hydroxylated monoclinic ZrO2(-111), with 4.5 bridging OH per nm², carrying the product of O-H* + RuCp2 → O-Ru(C5H5)* + CpH, H2 adsorbed, 1.33 nm² surface unit cell | r²SCAN+rVV10 (remark: not checked against measurements; the precursor's own reaction is doubtful) | molecular E_ads, negative for exothermic adsorption -0.08 eV
Pca2₁ ZrO2 with 6.25% Yb on cation sites, compensated by vacancies on 1.56% of O sites, stress-free, one Zr30Yb2O63 SQS, homogeneous ferroelectric reversal along the tetragonal-mediated path | r²SCAN+rVV10 | mean anion–cation relative displacement 0.534 angstrom | effective charge of an anion over its travel -1.97 e
amorphous Si3N4 functionalized with fluorine at 4.3 atoms/nm² and NH at 4.3 groups/nm², reaction Ru(tmm)(CO)3 → Ru(tmm)(CO)2* + CO (Ru(tmm)(CO)3 = tricarbonyl(trimethylenemethane)ruthenium), 1.16 nm² surface unit cell | optB88-vdW//r²SCAN+rVV10 (remark: not checked against measurements; its edge-sharing tetrahedra may be unusually reactive; one patch of a glass that a learned potential made; the slab has a lower form) | energy change of reaction from isolated reactants to adsorbed products 0.53 eV | reaction energy from the separated reactants to the separated products 0.76 eV | by-product desorption energy 0.23 eV
a-SiO2 with an OH site density of 4.1 sites/nm², reaction [CHO2]* + MoCl5 → Cl* + [CHO2]MoCl4 at a full inhibitor layer of HCOOH (bound by HCOOH + OH* → CHO2* + H2O; 4.1 per nm²), 1.45 nm² surface unit cell | optB88-vdW//r²SCAN+rVV10 (remark: not checked against measurements; one patch of a glass that a learned potential made; the slab has a lower form) | energy change of reaction from isolated reactants to adsorbed products -0.61 eV | reaction energy from the separated reactants to the separated products 0.09 eV
Si-substituted Pbca Hf0.5Zr0.5O2 (antipolar orthorhombic), Si/(all cations) = 6.25%, in-plane lattice fixed to the polar phase's (111) plane at +1% biaxial strain, most stable orientation of this phase, one Hf15Zr15Si2O64 special quasirandom structure | r²SCAN+rVV10 | mean Bader net atomic charge on silicon 3.27 e | mean Bader net atomic charge on hafnium 2.73 e | mean Bader net atomic charge on zirconium 2.69 e | mean Bader net atomic charge on oxygen -1.37 e
γ-InSe [R3m], Ge on Se's site, on the 3a site with 3 In neighbours at a mean 2.65 Å, with the pure elements as reservoirs | HSE06 hybrid DFT (remark: not checked against measurements) | formation energy with the Fermi level at midgap 2.99 eV | thermodynamically stable charge state at EF = E_VBM + Eg/2 0.00 e | defect formation energy ΔHD,q (q = 0, EF = EV) 2.99 eV | defect formation energy ΔHD,q (q = -1, EF = EV) 3.64 eV | defect formation energy ΔHD,q (q = -2, EF = EV) 4.76 eV
diamond cubic silicon, W_i, charge +1, spin 1/2, about C3v symmetry, nucleus: Si with 4 Si at 2.35 to 2.36 Å, 6.09 Å from the atom with the most spin, mean of 6 alike | r²SCAN on HSE06 geometries (remark: sensitive to the k-mesh) | spin-up minus spin-down electron count in the atom's Voronoi cell 0.005 electrons
ligand redistribution SiH(CH3)3(g) + Al(CH3)3(g) → Si(CH3)4(g) + AlH(CH3)2(g) | transition-state theory with Eckart tunneling on CCSD(T)//ωB97X-D3(BJ) (remark: not checked against measurements) | log10(k∞/cm³ molecule⁻¹ s⁻¹) at 100 °C -29.1 | log10(k∞/cm³ molecule⁻¹ s⁻¹) at 200 °C -26.2 | log10(k∞/cm³ molecule⁻¹ s⁻¹) at 300 °C -24.2 | log10(k∞/cm³ molecule⁻¹ s⁻¹) at 400 °C -22.8
gas-phase reaction Si2Cl6 → SiCl3 + SiCl3 | ωB97M(2)//PBE0-D3(BJ) | ΔH_diss(298 K) of the bond 325.5 kJ/mol
one lithium atom on an unsupported 1T-PtS2 monolayer with two sulfur vacancies, one on each side, at the closest possible distance | HSE06+rVV10 on r²SCAN+rVV10 geometries (remark: not checked against measurements; the empty opening is metastable) | ΔE‡ for passage through the sheet, relative to the landing site 1.60 eV
atomic H on the Ni-terminated δ-Ni2Si(100) surface, axes b < a < c, 1.9 H atoms/nm², most stable site | BEEF-vdW on rescaled rev-vdW-DF2 geometries (remark: the same calculation in rev-vdW-DF2 missed its lab check on pure metals; the clean slab may be magnetic) | dissociative adsorption energy of gaseous H2 per H atom (negative for exothermic adsorption) -0.13 eV
tantalum carbide [Fm-3m], Ru randomly substituted for Ta, c = 12.0/100 per lattice site, or 24% relative to Ta sites only, static ions, directional average | r²SCAN + Kubo-Greenwood on PBEsol geometries (remark: not checked against measurements) | ρ0 212 uOhm cm | ratio of residual resistivity ρ0 to defect content 18 μΩ cm per % of sites
elementary step CHCHCC* + * → CHCC* + CH* on Cu(111) | rev-vdW-DF2 (remark: this method missed its lab check) | Ea from the adsorbed reactant 1.94 eV
boron phosphide [F-43m], hexagonal stacking inclusion, four layers thick, on (111), both interfaces combined | r2SCAN meta-GGA | excess volume per unit fault area, ΔV/A 0.107 angstrom | electron potential-energy step across the fault, towards the cation face -0.197 eV
gaseous RuEt(CO)2⁻, singlet, anion of: dicarbonyl(ethyl)ruthenium | ωB97X-D3(BJ) | ZPVE 2.178 eV
InGaZnO4 (amorphous, quench rate = 270 K/ps), O atom (neighbours Ga at 1.80 Å (which has 4 O), Ga at 1.86 Å (4 O), In at 2.38 Å (6 O)), quenched structure 1, no defects, broadening of 1 eV, energy axis shifted so the ZnO peak matches experiment | r²SCAN with a full core hole (remark: such values missed their lab check; a learned potential made the glass) | oxygen K-edge XAS onset (0.25 Mb cross-section threshold) 532.33 eV | E_centroid (O K-edge XAS, 528–548 eV) 538.64 eV | oxygen K-edge absorption peak energy (1st of 3 peaks) 534.6 eV | E_peak (O K-edge XAS, 2nd of 3 peaks) 539.1 eV | energy of the 3rd of 3 peaks in the O K-edge XAS spectrum 542.4 eV
cyclo[CCCH(O)CHCHCH] adsorbed on Ru(10-11) | rev-vdW-DF2 (remark: this method missed its lab check) | formation energy taking H2O(g), CH4(g) and H2(g) as reference states 5.49 eV
amorphous H12Si108 (a-Si:H, 10 at.% H), reaction Si-H + HF → Si-F + H2 of one molecule with one Si-H bond, avg. over 3 typical bond sites | r²SCAN+rVV10 (remark: barely checked against measurements; a learned potential made the glass; some cells of the glass have a lower form; probably about 0.2 eV too low, to judge by coupled cluster on molecules) | ΔE‡ (relative to the separated gas molecule and glass) 1.26 eV
clean NiSi(010) (Pnma setting, b the shortest axis), surface Ni atom (bonded to 3 Si, and to N of the adsorbate; level with the adsorbate-free surface's top heavy atom) beside reacted NO (split into N (on Ni and Si) and O (on Si)), coverage = 0.89/nm2 | RPBE ΔSCF on r²SCAN+rVV10 geometries (remark: its lab check passed, but had no case like this; the thin slab distorts; the surface is metastable, as it has a lower form; other products may be lower) | XPS chemical shift of Ni 2p3/2 from the substrate component -1.07 eV
fluorinated rutile SnO2(110), with 9.3 F per nm², reaction Sn* + 4 F* + 2 Sn(acac)2(g) → Sn vacancy + SnF2(acac)2(g) + 2 SnF(acac)(g) at a top Sn atom (originally bonded to 5 O and 1 F), 1.29 nm² cell | ωB97M-V//r²SCAN+rVV10 (remark: r2SCAN+rVV10 missed its lab check on which materials etch; sensitive to the slab's thickness) | net reaction energy per atom removed 4.62 eV
LaGaO3 with the perovskite structure, Pnma (No. 62), zero-stress lattice, pseudocubic setting a ≤ b ≤ c, mechanically clamped single domain at 0 K | DFT (PBEsol) | min. principal dielectric constant (static) 25.6 | second-largest principal static dielectric constant 25.8 | static dielectric constant εs (largest principal component) 29.8
wurtzite GaN [P63mc], Al on Ga's site, neutral, 1e20 defects/cm³, averaged over directions | r²SCAN + T-matrix and Boltzmann transport (remark: this method missed its lab check) | phononic thermal conductivity kph at 200 K 282 W/(m K) | phononic thermal conductivity kph at 400 K 127 W/(m K) | phononic thermal conductivity kph at 600 K 84.0 W/(m K)
Al(CH3CH(CH2)CH3)F2* decomposition to Al(CH3CH(CH2)CH3)F* + F* over the Al/Ni-terminated (110) surface of NiAl | harmonic transition-state theory on optB88-vdW//rev-vdW-DF2 (remark: the same calculation in rev-vdW-DF2 missed its lab check on barriers; no saddle was found on the path) | decadic logarithm of the forward rate coefficient in s⁻¹ at 200 °C 6.0 | decadic logarithm of the forward rate coefficient in s⁻¹ at 300 °C 7.5 | decadic logarithm of the forward rate coefficient in s⁻¹ at 400 °C 8.5 | log10 of the reverse rate constant in s⁻¹ at 300 °C, per site at unit coverages 13.1 | log10 of the fraction of gas-phase collisions with the surface that lead to reaction at 300 °C 0.0
2H-tungsten diselenide [P63/mmc], Ni_W | DD-RSH-CAM (remark: this method missed its lab check on levels) | ZPL (e⁻ capture at q = 0) 0.99 eV | reorganization energy for electron capture by the q = 0 defect 0.10 eV | average phonon energy for electron capture in charge state 0 16 meV | Huang–Rhys factor (lower bound) for electron capture in the 0 charge state 6.2 | classical barrier for nonradiative electron capture in the 0 charge state 1.95 eV | Eem (radiative e⁻ capture, initial charge 0) 0.89 eV
GdAlO3 with the perovskite structure, Pnma (No. 62), zero-stress lattice, pseudocubic setting a ≤ b ≤ c, mechanically clamped single domain at 0 K | r²SCAN+rVV10 with PBEsol's Born charges and ε∞ (remark: not checked against measurements) | effective k value along c over ±1 MV/cm 18.0 | induced polarization along c at 1 MV/cm 1.50 μC/cm² | c-axis energy storage density (ESD) at 1 MV/cm 0.75 J/cm³
adsorbed layer of chlorine atoms on the Si termination of C49-TiSi2(021) (lattice constants a < c < b), 1.36 nm² surface supercell | RPBE//rev-vdW-DF2 (remark: not checked against measurements; the surface itself rearranges; may be far too high, as forms that rebuild the surface were set aside) | integral formation energy per adsorbate at 12.5 nm⁻², referred to gaseous Cl2 -1.19 eV
TiC [Fm-3m], Ru on Ti's site, rich limits set by the pure elements or spontaneous vacancies, ignoring other compounds | r2SCAN meta-GGA (remark: not checked against measurements) | solution energy of Ru under Ti-rich conditions, relative to bulk Ru 2.08 eV | solution energy of Ru under C-rich conditions, relative to bulk Ru 1.28 eV
model native CuO_x surface (Cu2O(100), 5.6 bridge-bonded OH per nm²) relative to an amorphous SiO2 surface (4.1 OH per nm²), initial uptake of MoO2Br2 with no inhibitor, P_prec = 10 Pa | transition-state theory on r²SCAN+rVV10 (no better than guessing on published processes) (remark: this method missed its lab check on sticking probabilities; first steps on ideal surfaces, not a film's selectivity; one patch of a glass that a learned potential made; the limits are for a further step that takes 1 s or no time; the slab has a lower form; this approach missed its lab check on selectivity) | lower limit of log10 of the uptake rate on oxidised Cu over that on SiO2 at 250 °C 2.2 | lower limit of log10 of the uptake rate on oxidised Cu over that on SiO2 at 400 °C 2.6 | lower limit of log10 of the uptake rate on oxidised Cu over that on SiO2 at 550 °C 2.4 | upper limit of the base-10 logarithm of the uptake rate on oxidised copper relative to SiO2 at 250 °C 4.6 | upper limit of the base-10 logarithm of the uptake rate on oxidised copper relative to SiO2 at 400 °C 4.5 | upper limit of the base-10 logarithm of the uptake rate on oxidised copper relative to SiO2 at 550 °C 4.0
reaction MoCl* → Mo* + Cl* on Mo/N-terminated β-Mo2N(001) | rev-vdW-DF2 (remark: this method puts whole depositions too far uphill) | surface reaction energy ΔE, each adsorbate in its own cell 0.43 eV
buckled-dimer p(2×2) phase of the clean (100) face of germanium, GeH4 adsorbed, 1.28 nm² surface unit cell | r²SCAN+rVV10 | adsorption-induced dipole moment per cell, positive if its positive end points away from the surface 0.23 e Å | ΔE_ZPE of adsorption 0.02 eV | entropy of adsorption in the harmonic approximation at 250 °C and 1 bar -121 J/(mol K)
monoclinic hafnium oxide [P21/c], P_O, O site with 4 Hf ligands, mean bond length 2.20 Å, net spin moment 0 μB when the charge is +5 and 1 μB when it is +4, metastable geometry at charge +5 | HSE06 hybrid DFT (remark: it has rearranged away from the named sites; one charge is never the lowest (negative U); an unsure charge correction; the carrier moves to other atoms on the way, and a lower barrier may exist; one vibration describes it poorly; such barriers missed their lab check, and real ones can be far lower) | electron capture barrier Eb (classical, CCD, initial charge state q = +5) 0.93 eV | Marcus barrier for electron capture in charge state +5 0.18 eV
single GeS sheet adopting the SnS crystal structure, armchair strain: -2%, zigzag axis: fixed, ions relaxed, initial structure: polar | r2SCAN meta-GGA (remark: not checked against measurements) | normal component of the 2D stress tensor along armchair (tension-positive convention) -0.38 N/m | 2D stress σ along the zigzag direction (σ > 0 for tension) -0.35 N/m